Compound & Case & Method & Remark & Quadrupole coupling C_Q of ⁷¹Ga [MHz] \\
\hline
amorphous gallium zinc oxide with an atomic Ga:Zn ratio of 5:1 & Ga atom (bonded to 5 O; to 4 O without the defect; 2.45 Å from the defect) at interstitial H (charge -1; as a hydroxyl; nearest metals Ga at 2.4 Å, Ga at 2.5 Å, Ga at 2.9 Å, Ga at 3.0 Å and Ga at 3.2 Å) & LAK on r2SCAN geometries & such values missed their lab check; a learned potential made the glass; metals trap two of the electrons; includes a lasting rearrangement of the glass & -7.3 \\